First-principles data

compound & symmetry & system & method & remark & result \\
\hline
zircon-type ZrSiO$_4$ & - & Fe interstitial migration, path: the lowest for long-range travel along one line, charge +3 & HSE06 hybrid DFT & the supercell may bias an open shell's anisotropy; not checked against measurements & dE_m/dε for in-plane biaxial strain, (001) plane (ε > 0 in tension) -54 meV/%; change in migration barrier per unit tensile strain, uniaxial stress along [100] -26 meV/% \\
fluorite calcium fluoride & - & vanadium interstitial migration, path: the lowest for long-range travel, charge +2 & r2SCAN meta-GGA & depends on the cell's size; the supercell may bias an open shell's anisotropy; not checked against measurements & dE_m/dε for in-plane biaxial strain, (001) plane (ε > 0 in tension, min. over orientations) -134 meV/%; strain derivative of the migration barrier for biaxial strain in the (001) plane (tensile positive), maximum over orientations -68 meV/%; min. dE_m/dε over orientations (uniaxial stress ∥ [110], tensile ε > 0) -121 meV/%; largest (most positive) strain coefficient of the migration energy among orientations, under uniaxial tension along [110] 62 meV/% \\
disilicon dinitride oxide & Cmc2$_1$ & Hf interstitial migration, path: the lowest for long-range travel along one line, charge +2 & HSE06 hybrid DFT & the supercell may bias an open shell's anisotropy; not checked against measurements & dE_m/dε for in-plane biaxial strain, (001) plane (ε > 0 in tension) -115 meV/%; change in migration barrier per unit tensile strain, uniaxial stress along [100] -22 meV/% \\
hafnon (hafnium silicate) & - & Co interstitial migration, path: the lowest for long-range travel along one line, charge 0 & DD-r2SCAN & a rival form or path lies close; the supercell may bias an open shell's anisotropy; not checked against measurements & dE_m/dε for in-plane biaxial strain, (001) plane (ε > 0 in tension) -63 meV/%; min. dE_m/dε over orientations (uniaxial stress ∥ [100], tensile ε > 0) -54 meV/%; largest (most positive) strain coefficient of the migration energy among orientations, under uniaxial tension along [100] -6 meV/% \\
anatase TiO2 & I41/amd & Ag migration by the interstitial mechanism, path: the lowest for long-range travel, charge +2 & DFT (PBEsol) & the supercell may bias an open shell's anisotropy; not checked against measurements & dE_m/dε for in-plane biaxial strain, (001) plane (ε > 0 in tension) 31 meV/%; min. dE_m/dε over orientations (uniaxial stress ∥ [100], tensile ε > 0) -85 meV/%; largest (most positive) strain coefficient of the migration energy among orientations, under uniaxial tension along [100] 111 meV/% \\